Formula; Space group; Case; Theory; Remark; Result
neutral complex [Cu(C2H4N4)(OH)] in water; -; "linear, singlet, ligand bound by 1 ring N, protonated at ring N; ligand, in any protonation state: 3-amino-1,2,4-triazole"; B3LYP-D4/C-PCM with no outer waters; -; "bond length r(N-H) at the H bearing the most positive charge 1.018 Å; zero point energy EZP 236.4 kJ/mol; number of atoms directly bonded to the copper atom 2"
amorphous oxide with a metal composition of In:Ga:Zn = 2:1:2; -; O atom (bonded to 3 In and 1 Zn at 1.93 to 2.41 Å), no defects, quench #2; r2SCAN with semicore states; "such values missed their lab check; a learned potential made the glass"; ¹⁷O quadrupolar coupling constant C_Q 3.68 MHz
amorphous In-Ga-Zn oxide (In:Ga:Zn = 4:2:3); -; "O atom (neighbours Ga at 1.81 Å (which has 4 O), Zn at 1.92 Å (4 O), In at 2.23 Å (5 O); 3.45 Å from the defect) at an O vacancy (charge 0; the missing O was bonded to 2 In and 2 Zn; nearest metals In at 1.7 Å, In at 2.2 Å, Zn at 2.2 Å, Zn at 2.6 Å and In at 3.4 Å), 1 eV broadening, energy scale calibrated to ZnO's measured peak"; r2SCAN with a full core hole; "not checked against measurements; a learned potential made the glass"; "oxygen K-edge photoabsorption cross section at peak 1 of 2 1.23 Mb; O K-edge XANES peak height (absolute cross section, 2nd of 2 peaks) 0.42 Mb"
vacant O site near the boundary between non-crystalline SiO2 and non-crystalline InGaZnO4 (model 2); -; 2.3 Å deep in a-InGaZnO4, measured from interface 1; r²SCAN; "one site in one model; a metastable level in HSE06; the glass itself may hold the carrier; includes a wider rearrangement of the stack; the same calculation in HSE06 missed its lab check"; defect level (+1/0) above EV of a-InGaZnO4 1.23 eV
a 4-atom Ru cluster on bare TiN(100); -; lowest flat-lying form; r2SCAN+rVV10; -; "min. d(Ru–Ru), intracluster 2.41 Å; distance to the nearest surface N atom 1.99 Å; Σq_Bader over the cluster atoms -0.58 e; total Hirshfeld spin moment of the cluster 3.6 μB; E_adh, frozen free-cluster reference (positive = bound) 8.45 eV"
gaseous InF3(thf)⁻; -; doublet, in loosely held pieces, anion of: trifluoro(tetrahydrofuran)indium; ωB97X-D3(BJ); -; "Hirshfeld partial charge on indium 0.39 e; minimum Hirshfeld charge on a single F atom -0.43 e; maximum F partial atomic charge (Hirshfeld) -0.40 e; Hirshfeld spin density on In 0.78; unpaired spin population on each fluorine from Hirshfeld analysis 0.07"
HfZrO4; Pc; W on Hf's site next to interstitial O, an ordered alloy, in its lowest form at each charge; HSE; "the supercell may bias an open shell's anisotropy; not checked against measurements"; "CTL (0/-1) referenced to the valence band edge, cell volume changed hydrostatically by -1.5% 3.446 eV; CTL (0/-1) referenced to the valence band edge, cell volume changed hydrostatically by +1.5% 3.467 eV; Fermi level above EV at which the stable charge state changes between 0 and -1, with -2% biaxial strain in the (001) plane 3.365 eV; Fermi level above EV at which the stable charge state changes between 0 and -1, with +2% biaxial strain in the (001) plane 3.556 eV; (0/-1) charge transition level above the VBM at -1% strain under uniaxial stress along [100] 3.405 eV; (0/-1) charge transition level above the VBM at +1% strain under uniaxial stress along [100] 3.500 eV"
am-InGaZnO4; -; Ga atom (bonded to 5 O at 1.89 to 1.99 Å), no defects, quench #7; LAK on r2SCAN geometries; "such values missed their lab check; a learned potential made the glass"; ⁷¹Ga NMR quadrupolar coupling parameter C_Q -14.7 MHz
Si0.5Ge0.5(100)-2×1 surface with one hydrogen atom bonded to each end of every dimer; -; butanethiol adsorbed, lateral cell area: 1.22 nm²; r2SCAN+rVV10; "not checked against measurements; one random arrangement of the alloy"; non-dissociative adsorption energy (negative if bound) -0.39 eV
amorphous oxide with a metal composition of In:Ga:Zn = 1:1:2; -; "Ga atom (neighbours O at 1.88, 1.91, 1.97, 2.00 and 2.15 Å; nearest metal Zn at 2.89 Å), no defects, quench #3"; HSE06 ΔSCF on r2SCAN geometries; "not checked against measurements; a learned potential made the glass"; XPS chemical shift ΔEb of the Ga 2p level relative to its mean in the defect-free film 0.42 eV
unsupported (010) nanosheet comprising 6 cationic layers of orthorhombic Pca21-HfO2; -; P ∥ c, 1 HF(ads) per face, 26 Å² cell; r2SCAN+rVV10; not checked against measurements; "interlayer spacing between cation layers 1 and 2 (numbered from the surface, averaged over both faces) 2.297 Å; interlayer spacing between cation layers 2 and 3 (numbered from the surface, averaged over both faces) 2.690 Å; interlayer spacing between cation layers 3 and 4 (numbered from the surface, averaged over both faces) 2.318 Å"
L21 Zn2AuAg; -; -; HSE; not checked against measurements; "G/A (ballistic) across (001) 0.887 ×10¹⁵ S/m²; G/A (ballistic) across (110) 0.867 ×10¹⁵ S/m²; G/A (ballistic) across (111) 0.901 ×10¹⁵ S/m²; direction-averaged specific Sharvin conductance 0.883 ×10¹⁵ S/m²"
Au_4 on clean distorted-cubic TaN(100); -; putative global minimum, unreacted with the surface; r2SCAN+rVV10; "this method missed its lab check; a larger cell may hold a lower, longer shape; the slab's magnetism may be an artefact; a soft, vacancy-free slab, unlike the real crystal"; "−E_form per atom of the adsorbed cluster, relative to isolated adatoms (positive = stable) 0.21 eV; energy cost of splitting off one atom as an isolated adatom 0.30 eV; ΔE per atom relative to bulk metal 0.34 eV; per-atom atomisation energy of the adsorbed cluster into gas-phase atoms, leaving the clean slab 3.48 eV; splitting energy into 2-atom + 2-atom adsorbed clusters 0.37 eV"
gas-phase reaction Si(CH3)3(OCH(CH2N(CH3)2)(CH3)) → CH3N(CH3)CH2C(CH3)O + SiH(CH3)3; -; -; PBE0-D3(BJ); -; "ν‡ (magnitude of the imaginary frequency) 452 cm^-1; C-H bond length in the transition state (breaking bond) 1.423 Å; Si-O bond length in the transition state (breaking bond) 2.396 Å; Si-H bond length in the transition state (forming bond) 1.633 Å"
clean (0001) surface of ruthenium; -; "reaction RuCp2 → C10H9Ru* + H* (by C-H scission; RuCp2 = bis(cyclopentadienyl)ruthenium) at a full inhibitor layer of butanethiol (bound by BuSH → C4H9S* + ½ H2; 5.7 per nm²), less one molecule per cell,, A = 1.57 nm², P = 10 Pa"; transition-state theory on optB88-vdW//r2SCAN+rVV10; "not checked against measurements; an unconfirmed saddle; assumes that the H is carried off; with estimated vibrations"; "log10(net TOF / s⁻¹) at 150 °C, without competing reactions -7.0; log10(net TOF / s⁻¹) at 250 °C, without competing reactions -5.7; log10(net TOF / s⁻¹) at 350 °C, without competing reactions -4.8"
H_i near the pseudomorphic Si0.75Ge0.25/Si(001) interface; -; interface 1, 4.1 Å deep in Si, 2 bonded Si neighbours when charged +1, 1 when charged -1; r²SCAN; "one site in one model; a metastable level in HSE06; the same calculation in HSE06 missed its lab check"; (0/-1) charge transition level above the VBM of Si0.75Ge0.25 0.26 eV
wurtzite GaN; P6_3mc, No. 186; Ge_Ga-V_Ga associate, charge -1, spin 1/2, about Cs symmetry, nucleus: Ga with 4 N at 1.92 to 1.97 Å, 1.92 Å from the atom with the most spin; DD-PBE0 on HSE06 geometries; the isotropic part lacks core polarization; "Fermi contact term for ⁶⁹Ga -92.8 MHz; Ga-69 dipolar hyperfine constant A_dip (A∥ = A_iso + 2A_dip) 0.96 MHz"
Si(100)-(2×1) passivated with one Cl per dimer atom (two per dimer); -; "etch step (*Ge)(*Si)(*SiCl)SiCl + Cl2(g) → (*Ge)(*Si)SiCl2 + *SiCl2 (Cl2 breaking the Si-Si dimer bond; Ge in place of one of the site's Si neighbours), lateral cell area of 1.18 nm²"; rev-vdW-DF2//r2SCAN+rVV10; not checked against measurements; "pre-reaction adsorption energy, negative for a bound state -0.16 eV; energy of the product relative to the separated reactants -1.48 eV"
RuCpEt(CO)2 adsorbed on amorphous SiO2 with 2.1 OSiMe3 and 2.1 OH per nm²; -; coverage 0.69 per nm², intact; rev-vdW-DF2//r2SCAN+rVV10; "not checked against measurements; one small patch, and a learned potential made the glass; the surface is metastable, as it has a lower form"; Ead (negative values indicate attraction to the surface) -0.70 eV
surface reaction cyclo[CH(SiCl)CHCHCHCH]* → cyclo[CH(Si)CHCHCHCH]* + Cl* on a C54-TiSi2(111) surface terminated by Si; -; -; harmonic transition-state theory on RPBE//rev-vdW-DF2; -; "log10 of the forward rate constant in s⁻¹ at 200 °C 0.4; log10 of the forward rate constant in s⁻¹ at 300 °C 2.2; log10 of the forward rate constant in s⁻¹ at 400 °C 3.4; log10 of the reverse reaction rate per site in s⁻¹ at unit coverages and 300 °C 7.0"
L12 Cu3Au; Pm-3m; (001) top surface, current along [100], single crystal with fully diffuse surfaces; r2SCAN + a Boltzmann size-effect model; "not checked against measurements; its bulk resistivity comes from a calculation that missed its lab check"; "ρ(295 K) of a square wire, w = h = 5 nm 20.0 μΩ-cm; ρ(295 K) of a square wire, w = h = 10 nm 11.6 μΩ-cm; ρ(295 K) of a square wire, w = h = 20 nm 7.31 μΩ-cm"
cristobalite-like GeSe2; I-42d; vanadium (V, which isn't a vacancy) on Ge's site; DD-RSH-CAM; "less sure for a partly filled d or f shell; a charge may not be stable; this method missed its lab check"; "double acceptor level (−/2−) above Ev 2.55 eV; double acceptor level (−/2−) below Ec 0.33 eV; triple acceptor level (2−/3−) above Ev 2.76 eV; triple acceptor level (2−/3−) below Ec 0.11 eV"
electron-induced dipolar dissociation of gaseous BaH2 into H⁻ and BaH⁺; -; -; B2GP-PLYP-D3(BJ)//ωB97X-D3(BJ); not checked against measurements; thermodynamic threshold energy at 0 K 6.52 eV
SnO2 (P42/mnm) with H on 1.56% of the O sites (8.6×10²⁰ cm⁻³); -; periodic array of neutral dopants, at the undoped r2SCAN lattice, no spin-orbit coupling; TASK on r2SCAN geometries; not checked against measurements; "VBM shift upon doping, with host-core alignment -0.034 eV; spectral weight retained by the valence band edge 96 %; proportion of the VBM wavefunction residing on H 0.0 %; shift of the conduction band minimum on doping, referenced to the host atomic cores 0.124 eV; conduction-band-edge spectral weight after doping 96 %; projection of the CBM state onto H 1.3 %"